First-principles data

HSE06 on r²SCAN geometries gives an O atom (bonded to 1 In and 3 Zn; 3.11 Å from the defect) at interstitial H (charge -1; as H on metal; nearest metals Zn at 1.7 Å, Zn at 1.7 Å, Ga at 2.9 Å, Zn at 3.1 Å and Ga at 3.4 Å) in amorphous indium gallium zinc oxide with an atomic ratio of In:Ga:Zn = 1:3:6 (remark: such values missed their lab check; a learned potential made the glass; usually not the lowest form at this charge; the sign means little, as η is near 1) a ¹⁷O QCC (C_Q) of -2.04 MHz.

HSE06 on r²SCAN geometries predicts that an O atom (bonded to 3 Ga; to 1 In and 2 Ga without the defect; 2.69 Å from the defect) at an O vacancy with one H 6.0 Å away (charge -1; as H on metal; the missing O was bonded to 1 In and 2 Ga; the metals nearest to the vacant site are In at 2.0 Å, Zn at 2.3 Å, Ga at 2.5 Å, Ga at 3.0 Å and In at 3.1 Å) in amorphous In-Ga-Zn oxide (In:Ga:Zn = 2:3:1) (remark: such values missed their lab check; a learned potential made the glass; it may ionize in a larger cell; metals trap two of the electrons, and in HSE06 such forms are almost never as stable as charge +1) has a ¹⁷O QCC (C_Q) of 4.67 MHz.

HSE06 on r²SCAN geometries gives an O atom (bonded to 1 In and 2 Ga at 1.89 to 2.18 Å) in amorphous indium gallium zinc oxide with an atomic ratio of In:Ga:Zn = 3:2:1 (quenched, defect-free, sample ID 6) (remark: such values missed their lab check; a learned potential made the glass) a ¹⁷O QCC (C_Q) of 4.58 MHz.

HSE06 on r²SCAN geometries predicts that an O atom (bonded to 2 In and 2 Zn; 3.69 Å from the defect) at an O vacancy with one H 4.3 Å away (charge +1; as H on metal; the missing O was bonded to 2 In and 1 Ga; the metals nearest to the vacant site are Ga at 1.9 Å, In at 2.4 Å, In at 2.9 Å, Zn at 3.3 Å and Zn at 4.0 Å) in reduced-density amorphous InGaZnO4 (ρ = 4.75 g cm⁻³) (remark: such values missed their lab check; a learned potential made the glass) has a ¹⁷O QCC (C_Q) of -2.77 MHz.

HSE06 on r²SCAN geometries predicts that an O atom (bonded to 4 Zn; 2.58 Å from the defect) at interstitial H (charge -1; as a hydroxyl; nearest metals Zn at 2.4 Å, Zn at 2.5 Å, Zn at 2.6 Å, Zn at 2.6 Å and Zn at 2.8 Å) in a-Ga-Zn-O (cation ratio Ga:Zn = 1:5) (remark: such values missed their lab check; a learned potential made the glass; it may ionize in a larger cell; metals trap two of the electrons, and in HSE06 such forms are almost never as stable as charge +1; includes a lasting rearrangement of the glass) has a ¹⁷O QCC (C_Q) of 1.64 MHz.

HSE06 on r²SCAN geometries predicts that an O atom (bonded to 2 In and 1 Ga; 3.61 Å from the defect) at interstitial H (charge -1; as H on metal; nearest metals In at 1.9 Å, In at 2.0 Å, In at 2.3 Å, Ga at 3.2 Å and In at 3.3 Å) in a-In-Ga-O (cation ratio In:Ga = 2:1) (remark: such values missed their lab check; a learned potential made the glass; usually not the lowest form at this charge) has a ¹⁷O QCC (C_Q) of 5.54 MHz.

LAK on r²SCAN geometries gives an O atom (bonded to 2 Ga and 1 Zn; 3.86 Å from the defect) at an O vacancy with one H 2.5 Å away (charge -1; as H on metal; the missing O was bonded to 2 In, 1 Ga and 1 Zn; the metals nearest to the vacant site are In at 1.8 Å, In at 1.9 Å, Ga at 2.3 Å, Zn at 2.5 Å and Zn at 3.7 Å) in amorphous In-Ga-Zn oxide (In:Ga:Zn = 1:3:2) (remark: such values missed their lab check; a learned potential made the glass; metals trap two of the electrons, and in HSE06 such forms are almost never as stable as charge +1) a ¹⁷O QCC (C_Q) of -2.63 MHz.

r2SCAN predicts that an O atom (bonded to 2 In and 1 Ga at 1.99 to 2.09 Å) in amorphous In-Ga-Zn oxide (In:Ga:Zn = 4:1:1) (defect-free, quenched sample 5) (remark: such values missed their lab check; a learned potential made the glass) has a ¹⁷O QCC (C_Q) of 6.14 MHz and a quadrupolar asymmetry parameter ηQ of 0.38.